{"formula": "TiMoC2", "sg": "R-3m", "case": "nitrogen atom occupying a carbon lattice site (N_C), 1 out of 14", "xc": "PET-OMat-S (machine-learned potential)", "substitution energy E_sub [eV]": -1.19}
{"formula": "BiTaS2Se2", "sg": "Cm", "xc": "DFT-LDA", "computed VBM–CBM gap [eV]": 0.00}
{"formula": "NbMoAl10", "sg": "R-3", "xc": "r2SCAN meta-GGA", "formation enthalpy [eV per atom]": -0.27}
{"formula": "Zr2CAl MAX phase", "xc": "r2SCAN meta-GGA", "atomic volume [Å³/atom]": 17.4}
{"formula": "Fe4Co", "sg": "R-3m", "xc": "SevenNet-l3i5 (machine-learned potential)", "atomic volume [Å³/atom]": 11.8}
{"formula": "NiCu2", "sg": "Fm-3m", "case": "(111) face, d_slab = 6.3 Å", "xc": "WC", "remark": "doubtful", "work function Φ [eV]": 4.63}
{"formula": "NbTi3Si2Ge2", "sg": "Pm", "case": "Ga substituting for Si (site 1 of 2), 1 in 8", "xc": "DFT (PBE)", "substitution energy E_sub [eV]": 0.34}
{"formula": "Bi2Sb2S3Te3", "sg": "Cm", "case": "(010) face, d_slab = 8.3 Å", "xc": "DFT (PBEsol)", "computed VBM–CBM gap [eV]": 1.00}
{"formula": "MgCu3S2Se2", "sg": "P3m1", "case": "silver atom occupying a magnesium lattice site (Ag_Mg), 1 out of 4", "xc": "r2SCAN meta-GGA", "lattice parameter a [Å]": 3.796, "lattice parameter c [Å]": 12.79, "doped-site bond distance d_avg, averaged over the 4 nearest neighbours [Å]": 2.476, "per-atom volume change ΔV/V0 [%]": -0.087}
{"formula": "NbS", "sg": "P-6m2", "case": "(11-20) face, d_slab = 4.9 Å", "xc": "optB88-vdW", "work function Φ [eV]": 4.24}
{"formula": "CrCl3", "case": "atomically thin sheet", "xc": "DFT (PBEsol)", "average in-plane Young's modulus Y2D [N/m]": 35.71, "largest atomic spin magnetic moment [μ_B]": 2.836}
{"formula": "Sn4S4Se3Te", "sg": "P3m1", "case": "neutral tin antisite on the sulfur site (Sn_S) (site 3 of 4), 36-atom supercell", "xc": "PBE+D3(BJ)", "average outward relaxation of the first-neighbor shell around the defect [Å]": 0.083, "greatest distance moved by any host atom [Å]": 0.167}
{"formula": "La2Co3", "sg": "Cmce", "case": "(110) face, d_slab = 8.5 Å", "xc": "DFT (PBEsol)", "net spin moment [μB/atom]": 0.35}
{"formula": "monoclinic ZrO2", "xc": "DFT-LDA", "remark": "doubtful: it includes the strain energy of another functional's geometry", "formation enthalpy [eV per atom]": -3.88, "measured": "formation enthalpy -259 kcal/mol, or -3.74 eV/atom (monoclinic, 298 K)"}
{"formula": "CaMnCoP2", "sg": "I-4m2", "case": "neutral cobalt antisite on the manganese site (Co_Mn), 25-atom host supercell, chemical potentials taken from the elemental phases", "xc": "MS2", "remark": "doubtful: it includes the strain energy of another functional's geometry", "energy of formation [eV]": -0.26}
{"formula": "CoPdGe", "sg": "P4/nmm", "xc": "r2SCAN meta-GGA", "DOS within ~0.2 eV of EF [states/eV per atom]": 0.600, "near-EF spin polarization [%]": -73.85, "largest atomic spin magnetic moment [μ_B]": 0.995}
{"formula": "CdZn2Te3", "sg": "P3m1", "case": "(11-20) face, d_slab = 6.5 Å", "xc": "DFT-LDA", "surface energy σ [J m⁻²]": 0.39}
{"formula": "GeSi3O8", "sg": "P2/m", "xc": "DFT (PBEsol)", "atomic volume [Å³/atom]": 8.2}
{"formula": "SnMgO2", "sg": "P21/m", "case": "(010) surface, 7.0 Å film", "xc": "PBE+D3(BJ)", "CBM depth below vacuum [eV]": 2.86}
{"formula": "312 MAX phase Ti3C2Ge", "case": "boron atom occupying a carbon lattice site (B_C), 25% B doping", "xc": "r2SCAN meta-GGA", "lattice parameter a [Å]": 3.119, "lattice parameter c [Å]": 17.92, "doped-site bond distance d_avg, averaged over the 6 nearest neighbours [Å]": 2.199, "per-atom volume change ΔV/V0 [%]": 2.250}
{"formula": "TiTaAl6", "sg": "P4/mmm", "case": "neutral Ti vacancy, 32-atom cell, from the pure elements", "xc": "DFT (PBEsol)", "remark": "doubtful: it includes the strain energy of another functional's geometry", "energy of formation [eV]": 2.74}
{"formula": "ZrTiN", "sg": "Pmn21", "case": "neutral zirconium-site vacancy (V_Zr), 24-atom supercell", "xc": "DFT-LDA", "DOS within ~0.4 eV of EF [states/eV per atom]": 0.670}
{"formula": "chalcopyrite MgSiN2", "sg": "I-42d", "case": "neutral magnesium antisite on the silicon site (Mg_Si), 32-atom host supercell, chemical potentials taken from the elemental phases", "xc": "DFT (PBEsol)", "energy of formation [eV]": 6.14}
{"formula": "Zr6NiTe2", "sg": "P-62m", "xc": "AM05", "DOS within ~0.4 eV of EF [states/eV per atom]": 0.696}
{"formula": "In2GaSb3", "sg": "I-4m2", "case": "(100) face, d_slab = 6.8 Å", "xc": "DFT (PBEsol)", "mean distance to the closest neighbouring atom [Å]": 2.744, "distance between the top and bottom atomic planes of the slab [Å]": 5.204, "minimum atomic pair distance r_min [Å]": 2.637}
{"formula": "Sc2InGaN4", "sg": "P21/m", "xc": "DFT (PBEsol)", "computed maximum gap around the Fermi energy [eV]": 1.363, "computed energy gap between occupied and unoccupied states [eV]": 1.363}
{"formula": "Ca2SeTe", "sg": "R3m", "case": "(11-20) face, d_slab = 4.7 Å", "xc": "WC", "ionisation energy [eV]": 5.33}
{"formula": "ScInN2", "sg": "P3m1", "case": "carbon atom occupying a nitrogen lattice site (C_N) (site 4 of 6), 1 out of 18", "xc": "r2SCAN meta-GGA", "substitution energy E_sub [eV]": 3.64}
{"formula": "CoPd", "sg": "P-6m2", "case": "(11-20) face, d_slab = 5.3 Å", "xc": "DFT (PBEsol)", "mean distance to the closest neighbouring atom [Å]": 2.397, "distance between the top and bottom atomic planes of the slab [Å]": 4.109, "minimum atomic pair distance r_min [Å]": 2.293}
{"formula": "C40 TaGe2", "case": "(0001) face, d_slab = 9.1 Å", "xc": "vdW-DF-cx", "remark": "doubtful: it includes the strain energy of another functional's geometry", "surface energy σ [J m⁻²]": 2.15}
{"formula": "Mn2V2O7", "sg": "C2/m", "case": "(010) face, d_slab = 4.3 Å", "xc": "DFT-LDA", "largest atomic spin magnetic moment [μ_B]": 4.061}
{"formula": "Ru2GeSi", "sg": "P21", "case": "(001) face, d_slab = 14.5 Å", "xc": "DFT (PBE)", "surface energy σ [J m⁻²]": 2.11}